Calculated properties

hybrid DFT (HSE06) predicts that trigonal AgCeCl₆K (P-31c, #163) has a computed band gap of 2.08 eV.
DFT (r2SCAN) gives triclinic Ag₃K₇O₈ (P1, #1) a computed least direct gap of 1.49 eV.
DFT (r2SCAN) gives ZrInAl (I41/amd) an elastic constant (C11) of 182 GPa, an elastic constant (C12) of 73.3 GPa, an elastic constant (C13) of 52.9 GPa, an elastic constant (C33) of 178 GPa, an elastic constant (C44) of 67.4 GPa and an elastic constant (C66) of 85.8 GPa.
r2SCAN+rVV10 gives monoclinic C₁₁H₇Cl₂NS (P2₁, #4) a nearest neighbours (C–H) of 1.08 Å, a nearest neighbours (C–N) of 1.31 Å, a nearest neighbours (C–C) of 1.38 Å, a nearest neighbours (C–Cl) of 1.72 Å and a nearest neighbours (C–S) of 1.75 Å.
DFT (r2SCAN) predicts that Na2MnRh2Se6 (C2/m) has a distance to the next valence band of its spin of 0.01 eV.
r2SCAN+rVV10 gives monoclinic Se₈V₃W (Cm, #8) a shear modulus of 28.0 GPa, a Young's modulus of 69.5 GPa, a Poisson ratio of 0.24, a density of 6.53 g/cm³, a hydrostatic bulk modulus of 34.9 GPa and a universal anisotropy index of 4.0.
hybrid DFT (HSE06) gives monoclinic AgF₈Zn₃ (Cm, #8) a computed least direct gap of 2.55 eV.
r2SCAN+rVV10 gives orthorhombic ordered InI₀.₂₅Cl₀.₇₅ (Cmmm, #65) a mean Bader basin volume (In) of 30.9 Å³, a mean Bader basin volume (I) of 47.1 Å³ and a mean Bader basin volume (Cl) of 33.0 Å³.
DFT (r2SCAN) predicts that cubic InRh₆Y₁₂ (Im-3, #204) has a mean Bader charge (Y) of 1.32 e, a mean Bader charge (Rh) of -2.02 e and a mean Bader charge (In) of -2.44 e.
DFT (r2SCAN) predicts that orthorhombic LaNi₄Pt (Cmmm, #65) has a unscreened plasma energy of free electrons of 3.98 eV, a least unscreened plasma energy over polarisations of 3.78 eV, a lowest plasmon of 23.35 eV, a plasmonic quality −ε1/ε2 at 633 nm of 0.23, a sunlight absorbed by an opaque piece of 38 % and a daylight through a 10 nm film of 20 %.
DFT (r2SCAN) predicts that hexagonal InPtTi (P-62m, #189) has a states at Fermi level with spin-orbit coupling of 0.23 per eV per atom.
r2SCAN+rVV10 predicts that AgScTe2 (P2/m) has a bulk modulus of 46 GPa.
DFT (r2SCAN) predicts that rhombohedral AuGaO₂ (R-3m, #166) has an electrons per atom (filled shells, O 2p) of 4.9 and a band centre from the valence band top (filled shells, O 2p) of -5.21 eV.
DFT (r2SCAN) gives tetragonal Pt₆SnTl (P4/mmm, #123) an absorption of a small sphere in water (400 to 700 nm) of 10 μm²/μm³ and an absorption of a small sphere in water (700 to 1350 nm) of 2.1 μm²/μm³.
r2SCAN shifted to the HSE06 gap predicts that monoclinic Al₃FO₄ (Cc, #9) has a refractive index at 589 nm (at 15° from c) of 1.64, a refractive index at 589 nm (at 35° from a) of 1.66 and a refractive index at 589 nm (along b) of 1.66.
hybrid DFT (HSE06) predicts that triclinic MoNb₁₂O₃₃ (P1, #1) has a computed band gap of 3.43 eV.